{"compound": "hafnium", "space_group": "P6_3/mmc", "system": "F at a vacancy trap site, F coordinated by 3 Hf, vacancy formation energy included, F from HF releasing H2", "method": "RPBE on rescaled r²SCAN geometries", "remark": "not checked against measurements", "E_sol (no ZPE) [eV]": 1.08, "solution energy including r2SCAN zero-point energy [eV]": 1.02}
{"compound": "Ti2AlC", "space_group": "P6_3/mmc", "system": "tin substitutional on carbon", "method": "RPBE on r²SCAN geometries", "remark": "not checked against measurements", "heat of solution of tin (references: bulk Sn, diamond-phase carbon) [eV]": 7.09}
{"compound": "niobium nitride", "space_group": "P-6m2", "system": "interstitial antimony atom", "method": "PBEsol on r²SCAN geometries", "remark": "not checked against measurements; it pushes an atom of N off its site", "dissolution energy of Sb, referenced to bulk Sb [eV]": 13.21}
{"compound": "interstitially incorporated Ag in amorphous AlN", "system": "in the 0 charge state, mean over the most stable site of each cell", "method": "HSE06 on r²SCAN geometries", "remark": "not checked against measurements; a learned potential made the glass; the glass settled further in some cells; charge or spin leaves the guest in some cells", "solution energy relative to a free Ag atom [eV]": 0.12}
{"compound": "niobium trialuminide", "space_group": "I4/mmm", "system": "antimony substitutional on niobium", "method": "optB86b-vdW on r²SCAN geometries", "remark": "not checked against measurements", "defect formation energy of dissolved Sb, chemical potentials fixed by bulk Sb and bulk Nb [eV]": 4.89}
{"compound": "platinum dialuminide", "space_group": "Fm-3m", "system": "cobalt substitutional on platinum, Δμ_i ≤ 0 and vacancy E_f ≥ 0 as the only bounds on the rich limits, no limits from other compounds", "method": "PBEsol on r²SCAN geometries", "remark": "not checked against measurements", "solution energy of Co under Pt-rich conditions, relative to bulk Co [eV]": 1.85, "solution energy of Co under Al-rich conditions, relative to bulk Co [eV]": -0.75}
{"compound": "iridium monosilicide", "space_group": "Pnma", "system": "titanium substitutional on silicon", "method": "PBEsol on r²SCAN geometries", "remark": "not checked against measurements", "defect formation energy of dissolved Ti, chemical potentials fixed by bulk Ti and bulk Si [eV]": 0.67}
{"compound": "amorphous TiSi2O6 network", "system": "one He atom, most favorable site in one cell, center to nearest glass atom 2.98 Å before insertion, shortest contact after insertion 2.98 Å for He–O", "method": "r²SCAN+rVV10", "remark": "not checked against measurements; a learned potential made the glass", "solution energy (relative to the free gas, negative if bound) [eV]": -0.04, "zero-point energy correction to the solution energy [eV]": 0.01}
{"compound": "titanium disilicide", "space_group": "Cmcm", "system": "zirconium substitutional on titanium, Δμ_i ≤ 0 and vacancy E_f ≥ 0 as the only bounds on the rich limits, no limits from other compounds", "method": "r²SCAN", "remark": "not checked against measurements", "solution energy of Zr under Ti-rich conditions, relative to bulk Zr [eV]": -0.21, "solution energy of Zr under Si-rich conditions, relative to bulk Zr [eV]": -1.62}
{"compound": "amorphous Y2O3 network", "system": "one triplet O2 molecule, lowest-energy interstitial site of one cell, centre 1.74 Å from the nearest pristine host atom, shortest nonbonded contact O···O 2.43 Å", "method": "rev-vdW-DF2 on r²SCAN+rVV10 geometries", "remark": "not checked against measurements; a learned potential made the glass; bonds of the glass change; the search can miss sites where the gas takes an electron or reacts; the gas is partly an ion, which semilocal DFT favours", "solution energy (relative to the free gas, negative if bound) [eV]": 0.39}
{"compound": "RuTi", "space_group": "Pm-3m", "system": "tin substitutional on ruthenium", "method": "optB86b-vdW on r²SCAN geometries", "remark": "not checked against measurements", "defect formation energy of dissolved Sn, chemical potentials fixed by bulk Sn and bulk Ru [eV]": 1.98}
{"compound": "interstitial Co in organosilicate glass (SiCOH) where methyl groups number one-third of the Si atoms", "system": "charge q = +2, E_F − E_VBM = E_g/2, mean of the per-cell minimum-energy sites", "method": "PBEsol on r²SCAN geometries", "remark": "not checked against measurements; the glass is a bond-switching model", "dissolution energy relative to bulk Co [eV]": 5.45, "solution energy relative to a free Co atom [eV]": -0.37}